Relaxed structures from a DFT study of Hf at the Σ3 (112)[1-10] symmetric tilt grain boundary in fcc Cu

They can include metastable forms and reference structures, such as a clean host or a free molecule. Learned potentials proposed many of the starting structures, and made any amorphous part.

A periodic cell (Cu231Hf), relaxed in r2SCAN with the first 20 atoms held:
232
Lattice="5.0567 6.1932 0 -5.0567 6.1932 0 0 0 42.5377" pbc="T T T"
Cu 0 0.061 0.922
Cu -1.264 4.151 0.874
Cu 1.264 4.15 0.874
Cu -2.528 6.254 0.922
Cu 0 6.254 0.922
Cu 2.528 6.254 0.922
Cu -1.264 10.344 0.874
Cu 1.264 10.344 0.874
Cu -2.529 3.63 40.982
Cu 0 3.63 40.982
Cu 2.529 3.63 40.982
Cu 0 9.823 40.982
Cu -3.793 5.758 41.424
Cu -1.264 5.758 41.424
Cu 1.264 5.758 41.424
Cu 3.793 5.758 41.424
Cu -1.264 1.926 42.401
Cu 1.264 1.926 42.401
Cu -1.264 8.119 42.401
Cu 1.264 8.119 42.401
Cu 0.001 2.34 2.017
Cu -2.527 8.533 2.017
Cu 0.002 8.533 2.017
Cu 2.53 8.533 2.017
Cu -3.791 6.614 2.962
Cu -1.262 6.614 2.962
Cu 1.266 6.614 2.962
Cu 3.795 6.614 2.962
Cu -2.526 4.531 3.195
Cu 0.003 4.531 3.196
Cu 2.531 4.532 3.197
Cu 0.003 10.725 3.197
Cu -1.262 2.599 4.191
Cu 1.267 2.599 4.191
Cu -1.261 8.792 4.191
Cu 1.267 8.792 4.191
Cu 0.002 0.577 5.027
Cu -2.527 6.771 5.027
Cu 0.002 6.771 5.027
Cu 2.53 6.77 5.025
Cu -3.791 4.707 5.508
Cu -1.263 4.707 5.508
Cu 1.266 4.707 5.51
Cu 3.794 4.707 5.51
Cu 0.001 2.692 6.371
Cu -2.527 8.884 6.371
Cu 0.001 8.884 6.371
Cu 2.529 8.884 6.371
Cu -3.793 6.825 7.14
Cu -1.265 6.825 7.14
Cu 1.265 6.824 7.139
Cu 3.792 6.824 7.139
Cu -2.53 4.769 7.758
Cu -0.002 4.769 7.759
Cu 2.526 4.769 7.76
Cu -0.002 10.962 7.759
Cu -1.266 2.726 8.551
Cu 1.262 2.727 8.551
Cu -1.266 8.92 8.551
Cu 1.262 8.92 8.551
Cu -0.004 0.666 9.29
Cu -2.531 6.86 9.292
Cu -0.002 6.86 9.289
Cu 2.526 6.86 9.293
Cu -3.796 4.806 9.97
Cu -1.269 4.806 9.969
Cu 1.26 4.806 9.969
Cu 3.789 4.806 9.97
Cu -0.005 2.755 10.732
Cu -2.533 8.949 10.733
Cu -0.004 8.948 10.733
Cu 2.524 8.949 10.733
Cu -3.801 6.893 11.459
Cu -1.267 6.893 11.459
Cu 1.259 6.893 11.463
Cu 3.787 6.893 11.463
Cu -2.535 4.837 12.162
Cu -0.006 4.835 12.16
Cu 2.522 4.837 12.16
Cu -0.006 11.029 12.16
Cu -1.271 2.785 12.921
Cu 1.257 2.784 12.921
Cu -1.271 8.978 12.921
Cu 1.258 8.978 12.921
Cu -0.009 0.728 13.64
Cu -2.536 6.922 13.626
Cu -0.006 6.922 13.639
Cu 2.521 6.924 13.64
Cu -3.803 4.864 14.342
Cu -1.271 4.865 14.342
Cu 1.256 4.866 14.342
Cu 3.784 4.866 14.342
Cu -0.01 2.81 15.119
Cu -2.537 9.008 15.119
Cu -0.008 9.003 15.119
Cu 2.519 9.006 15.12
Cu -3.795 6.955 15.802
Cu -1.282 6.955 15.801
Cu 1.256 6.956 15.817
Cu 3.781 6.956 15.817
Cu -2.538 4.892 16.511
Cu -0.011 4.891 16.51
Cu 2.518 4.896 16.514
Cu -0.01 11.084 16.51
Cu -1.28 2.842 17.344
Cu 1.254 2.848 17.336
Cu -1.277 9.041 17.336
Cu 1.257 9.036 17.344
Cu 0.008 0.795 17.949
Cu -0.032 6.989 17.948
Cu -2.54 6.996 17.977
Cu 2.517 6.992 17.99
Cu -3.799 4.924 18.669
Cu -1.28 4.925 18.669
Cu 1.249 4.922 18.669
Cu 3.783 4.922 18.669
Cu -0.016 2.9 19.596
Cu -2.541 9.11 19.63
Cu -0.01 9.096 19.596
Cu 2.515 9.086 19.673
Cu -3.781 6.98 20.121
Cu -1.3 6.981 20.121
Cu 1.188 6.952 20.077
Cu 3.843 6.952 20.078
Cu 1.206 4.593 21.058
Cu -3.786 4.692 21.057
Cu -1.302 4.693 21.057
Cu -1.237 10.787 21.058
Cu -1.17 2.495 21.931
Cu 1.139 8.687 21.931
Cu 1.289 2.396 22.031
Cu -1.321 8.591 22.031
Cu 0.054 0.298 22.25
Cu -2.543 6.466 22.282
Cu -0.084 6.493 22.251
Hf 2.516 6.531 22.295
Cu -2.545 4.13 23.257
Cu 2.512 4.112 23.329
Cu 0.013 4.216 23.264
Cu -0.045 10.409 23.264
Cu -0.034 1.959 24.291
Cu 0.002 8.153 24.291
Cu -3.807 6.029 24.35
Cu -1.282 6.029 24.35
Cu -2.545 8.101 24.413
Cu 1.212 6.03 24.452
Cu 3.813 6.029 24.454
Cu 2.513 8.152 24.479
Cu -1.266 3.808 25.472
Cu 1.241 3.777 25.49
Cu -1.273 9.969 25.49
Cu 1.234 10.001 25.471
Cu 2.513 5.748 26.441
Cu -2.544 5.757 26.398
Cu -0.045 5.749 26.451
Cu 0.014 11.942 26.452
Cu -1.27 1.645 26.739
Cu 1.251 1.645 26.737
Cu -1.281 7.838 26.738
Cu 1.24 7.838 26.74
Cu -2.543 3.627 27.668
Cu -0.014 3.623 27.681
Cu 2.514 3.627 27.688
Cu -0.015 9.816 27.681
Cu -3.791 5.693 28.51
Cu -1.293 5.693 28.51
Cu 1.245 5.691 28.504
Cu 3.784 5.69 28.504
Cu -0.009 1.566 29.046
Cu -0.015 7.759 29.046
Cu 2.516 7.756 29.04
Cu -2.541 7.764 29.051
Cu -1.278 3.611 29.869
Cu 1.25 3.611 29.876
Cu -1.275 9.804 29.876
Cu 1.253 9.804 29.868
Cu -2.54 5.689 30.645
Cu -0.013 5.689 30.632
Cu 2.517 5.686 30.631
Cu -0.009 11.882 30.632
Cu -1.274 1.56 31.28
Cu 1.255 1.56 31.286
Cu -1.273 7.753 31.286
Cu 1.255 7.753 31.28
Cu -2.538 3.62 32.058
Cu -0.01 3.62 32.061
Cu 2.519 3.619 32.062
Cu -0.008 9.814 32.062
Cu -3.802 5.691 32.8
Cu -1.271 5.691 32.799
Cu 1.256 5.692 32.794
Cu 3.784 5.692 32.795
Cu -0.007 1.566 33.488
Cu -2.535 7.758 33.491
Cu -0.006 7.759 33.488
Cu 2.521 7.759 33.487
Cu -1.272 3.631 34.253
Cu 1.258 3.631 34.253
Cu -1.271 9.825 34.253
Cu 1.259 9.824 34.253
Cu -2.534 5.698 34.973
Cu -0.004 5.699 34.973
Cu 2.523 5.7 34.971
Cu -0.007 11.892 34.973
Cu -1.268 1.576 35.678
Cu 1.26 1.576 35.679
Cu -1.268 7.769 35.679
Cu 1.26 7.769 35.678
Cu -2.532 3.642 36.457
Cu -0.004 3.643 36.455
Cu 2.524 3.642 36.456
Cu -0.004 9.835 36.455
Cu -3.796 5.705 37.147
Cu -1.267 5.704 37.147
Cu 1.262 5.704 37.148
Cu 3.789 5.705 37.148
Cu -0.002 1.587 37.854
Cu -2.53 7.78 37.854
Cu -0.002 7.78 37.854
Cu 2.527 7.779 37.854
Cu -1.266 3.652 38.68
Cu 1.263 3.652 38.68
Cu -1.265 9.846 38.679
Cu 1.263 9.846 38.68
Cu -2.529 5.707 39.308
Cu -0.001 5.707 39.308
Cu 2.528 5.706 39.309
Cu -0.001 11.9 39.308
Cu -1.264 1.599 40.014
Cu 1.265 1.599 40.015
Cu -1.264 7.792 40.015
Cu 1.265 7.792 40.014

A slab (Cu231Hf), relaxed in r2SCAN with the first 20 atoms held:
232
Lattice="5.0567 6.1932 0 -5.0567 6.1932 0 0 0 54.39" pbc="T T F"
Cu -2.526 3.67 26.237
Cu 0.003 3.67 26.237
Cu 2.531 3.67 26.237
Cu 0.003 9.863 26.237
Cu -3.79 5.796 26.675
Cu -1.262 5.796 26.675
Cu 1.267 5.796 26.675
Cu 3.795 5.796 26.675
Cu -1.262 1.969 27.656
Cu 1.267 1.969 27.656
Cu -1.262 8.162 27.656
Cu 1.267 8.162 27.656
Cu 0.003 0.103 28.703
Cu -1.262 4.193 28.675
Cu 1.267 4.193 28.675
Cu -2.526 6.297 28.703
Cu 0.003 6.297 28.703
Cu 2.531 6.297 28.703
Cu -1.262 10.386 28.675
Cu 1.267 10.386 28.675
Cu -1.276 3.772 6.471
Cu 1.252 3.772 6.471
Cu -1.276 9.965 6.471
Cu 1.252 9.965 6.471
Cu -2.541 5.799 7.099
Cu -0.012 5.798 7.099
Cu 2.516 5.799 7.099
Cu -0.012 11.992 7.099
Cu -1.277 1.649 7.755
Cu 1.251 1.649 7.755
Cu -1.277 7.842 7.755
Cu 1.251 7.842 7.755
Cu -2.541 3.7 8.555
Cu -0.013 3.7 8.555
Cu 2.516 3.7 8.555
Cu -0.013 9.894 8.555
Cu -3.805 5.801 9.267
Cu -1.277 5.801 9.267
Cu 1.252 5.801 9.267
Cu 3.78 5.801 9.267
Cu -0.012 1.664 9.986
Cu -2.54 7.857 9.986
Cu -0.012 7.857 9.986
Cu 2.517 7.857 9.986
Cu -1.275 3.733 10.724
Cu 1.254 3.733 10.724
Cu -1.275 9.927 10.724
Cu 1.253 9.927 10.724
Cu -2.538 5.798 11.454
Cu -0.009 5.798 11.454
Cu 2.519 5.798 11.454
Cu -0.009 11.991 11.454
Cu -1.273 1.667 12.179
Cu 1.255 1.668 12.179
Cu -1.273 7.861 12.179
Cu 1.255 7.861 12.179
Cu -2.537 3.731 12.913
Cu -0.009 3.731 12.913
Cu 2.519 3.731 12.913
Cu -0.009 9.924 12.913
Cu -3.801 5.796 13.645
Cu -1.272 5.796 13.645
Cu 1.256 5.796 13.645
Cu 3.784 5.796 13.645
Cu -0.007 1.665 14.372
Cu -2.535 7.859 14.372
Cu -0.007 7.859 14.372
Cu 2.521 7.859 14.372
Cu -1.27 3.728 15.102
Cu 1.258 3.728 15.102
Cu -1.27 9.921 15.102
Cu 1.258 9.921 15.102
Cu -2.534 5.791 15.833
Cu -0.005 5.791 15.833
Cu 2.523 5.791 15.834
Cu -0.005 11.984 15.833
Cu -1.269 1.662 16.56
Cu 1.259 1.662 16.56
Cu -1.269 7.855 16.56
Cu 1.259 7.855 16.56
Cu -2.533 3.725 17.296
Cu -0.005 3.725 17.296
Cu 2.524 3.725 17.296
Cu -0.005 9.918 17.296
Cu -3.796 5.786 18.023
Cu -1.268 5.787 18.023
Cu 1.261 5.787 18.023
Cu 3.789 5.787 18.023
Cu -0.002 1.658 18.746
Cu -2.531 7.852 18.746
Cu -0.002 7.852 18.746
Cu 2.526 7.852 18.746
Cu -1.266 3.721 19.495
Cu 1.262 3.721 19.495
Cu -1.266 9.915 19.495
Cu 1.262 9.915 19.495
Cu -2.53 5.782 20.211
Cu -0.001 5.782 20.211
Cu 2.527 5.782 20.211
Cu -0.001 11.976 20.211
Cu -1.265 1.655 20.929
Cu 1.263 1.655 20.929
Cu -1.265 7.848 20.929
Cu 1.264 7.848 20.929
Cu -2.528 3.716 21.702
Cu 0 3.716 21.702
Cu 2.528 3.716 21.702
Cu 0 9.91 21.702
Cu -3.792 5.774 22.392
Cu -1.263 5.774 22.392
Cu 1.265 5.774 22.392
Cu 3.793 5.774 22.392
Cu 0.002 1.652 23.105
Cu -2.527 7.845 23.104
Cu 0.002 7.845 23.104
Cu 2.53 7.845 23.105
Cu -1.262 3.711 23.931
Cu 1.266 3.711 23.931
Cu -1.262 9.904 23.931
Cu 1.266 9.904 23.931
Cu -2.526 5.763 24.555
Cu 0.002 5.763 24.556
Cu 2.531 5.763 24.555
Cu 0.003 11.956 24.556
Cu -1.26 1.648 25.266
Cu 1.268 1.648 25.266
Cu -1.26 7.841 25.266
Cu 1.268 7.841 25.266
Cu 0.004 2.363 29.82
Cu -2.524 8.556 29.819
Cu 0.004 8.556 29.819
Cu 2.533 8.557 29.82
Cu -3.789 6.605 30.742
Cu -1.26 6.605 30.743
Cu 1.269 6.605 30.742
Cu 3.797 6.605 30.742
Cu -2.523 4.521 31.044
Cu 0.005 4.521 31.043
Cu 2.533 4.521 31.043
Cu 0.005 10.714 31.044
Cu -1.259 2.551 32.008
Cu 1.269 2.551 32.005
Cu -1.26 8.744 32.007
Cu 1.268 8.744 32.005
Cu 0.003 0.495 32.82
Cu -2.525 6.688 32.82
Cu 0.004 6.689 32.82
Cu 2.533 6.689 32.82
Cu -1.261 4.625 33.361
Cu 1.267 4.625 33.359
Cu -1.261 10.819 33.361
Cu 1.267 10.818 33.359
Cu 0.005 2.587 34.194
Cu -2.526 8.78 34.195
Cu 0.003 8.781 34.195
Cu 2.529 8.781 34.194
Cu -3.791 6.708 34.953
Cu -1.263 6.709 34.95
Cu 1.265 6.708 34.952
Cu 3.794 6.71 34.953
Cu -2.528 4.648 35.605
Cu 0 4.649 35.605
Cu 2.528 4.649 35.604
Cu 0 10.842 35.604
Cu -1.264 2.593 36.374
Cu 1.266 2.593 36.382
Cu -1.264 8.786 36.38
Cu 1.263 8.787 36.382
Cu -0.001 0.525 37.12
Cu -2.529 6.719 37.12
Cu -0.002 6.719 37.12
Cu 2.526 6.718 37.12
Cu -3.797 4.658 37.819
Cu -1.267 4.659 37.817
Cu 1.263 4.658 37.819
Cu 3.79 4.656 37.816
Cu -0.005 2.598 38.558
Cu -2.529 8.791 38.57
Cu -0.004 8.791 38.57
Cu 2.528 8.791 38.558
Cu -3.796 6.725 39.304
Cu -1.267 6.728 39.305
Cu 1.262 6.725 39.303
Cu 3.789 6.719 39.3
Cu -2.533 4.664 40.014
Cu -0.004 4.665 40.015
Cu 2.528 4.663 40.024
Cu -0.007 10.856 40.024
Cu -1.269 2.591 40.738
Cu 1.255 2.603 40.742
Cu 1.263 8.796 40.742
Cu -1.269 8.798 40.766
Cu -0.005 0.537 41.493
Cu -2.533 6.734 41.491
Cu -0.008 6.734 41.491
Cu 2.52 6.73 41.493
Cu -3.795 4.672 42.208
Cu -1.271 4.653 42.195
Cu 1.252 4.671 42.209
Cu 3.785 4.678 42.229
Cu -0.015 2.598 42.929
Cu 2.529 8.791 42.929
Cu -2.54 8.809 42.953
Cu -0.002 8.81 42.952
Cu -3.788 6.748 43.681
Cu -1.272 6.691 43.683
Cu 1.245 6.748 43.68
Cu 3.785 6.738 43.696
Cu -2.531 4.618 44.397
Cu -0.013 4.62 44.398
Cu 2.496 4.699 44.411
Cu 0.016 10.893 44.412
Cu -1.272 2.576 45.147
Cu 1.185 2.557 45.153
Cu 1.328 8.75 45.153
Hf -1.273 8.8 45.408
Cu -0.041 0.472 45.907
Cu -2.611 6.567 45.87
Cu 0.07 6.57 45.87
Cu 2.556 6.665 45.907
Cu -1.271 4.606 46.661
Cu 1.312 4.555 46.656
Cu 1.202 10.748 46.656
Cu 3.786 4.725 46.981
Cu -0.008 2.59 47.341
Cu 2.523 8.784 47.342
Cu -2.577 8.838 47.671
Cu 0.034 8.838 47.668
Cu -1.271 6.785 47.874
Cu -3.83 6.708 47.965
Cu 1.288 6.709 47.965
Cu 3.786 6.869 48.082

A slab (Cu231Hf), relaxed in r2SCAN with the first 20 atoms held:
232
Lattice="5.0567 6.1932 0 -5.0567 6.1932 0 0 0 54.39" pbc="T T F"
Cu -2.526 3.67 26.237
Cu 0.003 3.67 26.237
Cu 2.531 3.67 26.237
Cu 0.003 9.863 26.237
Cu -3.79 5.796 26.675
Cu -1.262 5.796 26.675
Cu 1.267 5.796 26.675
Cu 3.795 5.796 26.675
Cu -1.262 1.969 27.656
Cu 1.267 1.969 27.656
Cu -1.262 8.162 27.656
Cu 1.267 8.162 27.656
Cu 0.003 0.103 28.703
Cu -1.262 4.193 28.675
Cu 1.267 4.193 28.675
Cu -2.526 6.297 28.703
Cu 0.003 6.297 28.703
Cu 2.531 6.297 28.703
Cu -1.262 10.386 28.675
Cu 1.267 10.386 28.675
Cu -1.275 3.771 6.469
Cu 1.253 3.772 6.469
Cu -1.275 9.965 6.469
Cu 1.253 9.965 6.47
Cu -2.539 5.799 7.098
Cu -0.011 5.799 7.098
Cu 2.517 5.799 7.098
Cu -0.011 11.992 7.098
Cu -1.276 1.649 7.753
Cu 1.252 1.649 7.753
Cu -1.276 7.842 7.753
Cu 1.252 7.842 7.753
Cu -2.54 3.701 8.553
Cu -0.011 3.701 8.553
Cu 2.517 3.701 8.553
Cu -0.011 9.894 8.553
Cu -3.804 5.801 9.266
Cu -1.276 5.801 9.266
Cu 1.253 5.801 9.266
Cu 3.781 5.801 9.266
Cu -0.01 1.665 9.985
Cu -2.539 7.858 9.985
Cu -0.01 7.858 9.985
Cu 2.518 7.858 9.985
Cu -1.274 3.734 10.723
Cu 1.255 3.734 10.723
Cu -1.274 9.927 10.723
Cu 1.255 9.927 10.723
Cu -2.537 5.798 11.453
Cu -0.008 5.798 11.453
Cu 2.52 5.798 11.453
Cu -0.008 11.991 11.453
Cu -1.272 1.668 12.178
Cu 1.256 1.668 12.178
Cu -1.272 7.861 12.178
Cu 1.256 7.861 12.178
Cu -2.536 3.731 12.913
Cu -0.008 3.731 12.913
Cu 2.521 3.731 12.913
Cu -0.008 9.925 12.913
Cu -3.8 5.796 13.645
Cu -1.271 5.796 13.644
Cu 1.257 5.796 13.645
Cu 3.785 5.796 13.645
Cu -0.006 1.666 14.371
Cu -2.534 7.859 14.371
Cu -0.006 7.859 14.371
Cu 2.522 7.859 14.371
Cu -1.269 3.728 15.102
Cu 1.259 3.728 15.102
Cu -1.269 9.922 15.102
Cu 1.259 9.922 15.102
Cu -2.533 5.791 15.833
Cu -0.004 5.791 15.833
Cu 2.524 5.791 15.833
Cu -0.004 11.985 15.833
Cu -1.268 1.662 16.56
Cu 1.26 1.662 16.56
Cu -1.268 7.855 16.56
Cu 1.26 7.855 16.56
Cu -2.532 3.725 17.296
Cu -0.004 3.725 17.296
Cu 2.525 3.725 17.296
Cu -0.004 9.918 17.296
Cu -3.795 5.787 18.023
Cu -1.267 5.787 18.023
Cu 1.262 5.787 18.023
Cu 3.79 5.787 18.023
Cu -0.001 1.659 18.746
Cu -2.53 7.852 18.746
Cu -0.002 7.852 18.746
Cu 2.527 7.852 18.746
Cu -1.265 3.721 19.495
Cu 1.263 3.721 19.495
Cu -1.265 9.915 19.495
Cu 1.263 9.915 19.495
Cu -2.529 5.782 20.211
Cu -0.001 5.782 20.21
Cu 2.528 5.782 20.21
Cu -0.001 11.976 20.211
Cu -1.264 1.655 20.929
Cu 1.264 1.655 20.929
Cu -1.264 7.848 20.929
Cu 1.264 7.848 20.929
Cu -2.528 3.716 21.702
Cu 0.001 3.717 21.702
Cu 2.529 3.716 21.702
Cu 0 9.91 21.702
Cu -3.791 5.774 22.392
Cu -1.263 5.774 22.392
Cu 1.266 5.774 22.392
Cu 3.794 5.774 22.392
Cu 0.002 1.652 23.104
Cu -2.526 7.845 23.105
Cu 0.002 7.845 23.104
Cu 2.531 7.845 23.104
Cu -1.262 3.711 23.931
Cu 1.267 3.711 23.931
Cu -1.262 9.904 23.931
Cu 1.267 9.904 23.931
Cu -2.525 5.763 24.556
Cu 0.003 5.763 24.556
Cu 2.531 5.763 24.555
Cu 0.003 11.956 24.556
Cu -1.26 1.648 25.266
Cu 1.269 1.648 25.266
Cu -1.26 7.841 25.266
Cu 1.269 7.841 25.266
Cu 0.004 2.363 29.819
Cu -2.524 8.557 29.82
Cu 0.004 8.557 29.819
Cu 2.532 8.557 29.819
Cu -3.788 6.605 30.742
Cu -1.26 6.605 30.742
Cu 1.268 6.605 30.742
Cu 3.796 6.605 30.742
Cu -2.523 4.521 31.045
Cu 0.006 4.521 31.042
Cu 2.533 4.521 31.044
Cu 0.004 10.714 31.043
Cu -1.26 2.551 32.006
Cu 1.269 2.551 32.007
Cu -1.259 8.745 32.007
Cu 1.269 8.745 32.006
Cu 0.004 0.496 32.819
Cu -2.524 6.689 32.821
Cu 0.003 6.688 32.819
Cu 2.532 6.689 32.82
Cu -1.26 4.625 33.359
Cu 1.268 4.626 33.361
Cu -1.262 10.819 33.361
Cu 1.266 10.819 33.359
Cu 0.002 2.588 34.195
Cu -2.526 8.782 34.195
Cu 0.003 8.781 34.194
Cu 2.531 8.781 34.195
Cu 1.264 6.71 34.95
Cu 3.796 6.709 34.95
Cu -3.791 6.71 34.952
Cu -1.262 6.711 34.953
Cu -2.528 4.649 35.6
Cu 0 4.649 35.605
Cu 2.529 4.649 35.606
Cu 0 10.841 35.605
Cu -1.264 2.593 36.381
Cu 1.264 2.594 36.381
Cu -1.264 8.788 36.381
Cu 1.265 8.787 36.382
Cu -0.001 0.526 37.12
Cu -2.53 6.718 37.119
Cu -0.002 6.719 37.12
Cu 2.527 6.718 37.11
Cu -3.795 4.659 37.817
Cu -1.267 4.659 37.816
Cu 1.262 4.658 37.82
Cu 3.789 4.658 37.82
Cu -0.001 2.598 38.569
Cu -2.531 8.79 38.567
Cu -0.004 8.792 38.569
Cu 2.526 8.793 38.566
Cu -3.797 6.727 39.302
Cu -1.266 6.727 39.301
Cu 1.268 6.726 39.291
Cu 3.783 6.726 39.292
Cu -2.532 4.665 40.015
Cu -0.002 4.664 40.019
Cu 2.524 4.658 40.025
Cu -0.006 10.857 40.02
Cu -1.271 2.604 40.751
Cu 1.261 2.605 40.764
Cu -1.272 8.798 40.764
Cu 1.261 8.797 40.751
Cu -0.02 0.541 41.47
Cu -2.535 6.732 41.483
Cu 0.008 6.734 41.47
Cu 2.522 6.719 41.483
Cu -3.798 4.667 42.209
Cu -1.274 4.667 42.208
Cu 1.251 4.669 42.229
Cu 3.791 4.669 42.229
Cu -0.023 2.612 42.946
Cu 0.008 8.805 42.945
Cu 2.521 8.775 42.935
Cu -2.536 8.805 42.964
Cu -3.821 6.741 43.648
Cu -1.251 6.742 43.647
Cu 1.264 6.728 43.684
Cu 3.778 6.728 43.684
Cu -2.537 4.61 44.402
Cu -0.045 4.682 44.428
Cu 2.519 4.666 44.424
Cu 0.028 10.875 44.428
Cu 1.215 2.655 45.127
Cu -1.232 8.849 45.126
Cu -1.279 2.577 45.161
Cu 1.262 8.77 45.16
Cu -0.077 0.446 45.898
Cu 0.063 6.639 45.897
Cu 2.522 6.659 45.874
Hf -2.535 6.736 46.008
Cu 1.275 4.579 46.692
Cu -1.291 10.772 46.69
Cu -1.234 4.54 46.752
Cu 1.218 10.732 46.752
Cu 0.046 2.466 47.337
Cu -0.061 8.661 47.335
Cu 2.521 8.719 47.348
Cu -2.535 8.808 47.599
Cu 1.286 6.68 47.988
Cu 3.757 6.678 47.988
Cu -3.827 6.655 48.202
Cu -1.242 6.656 48.201
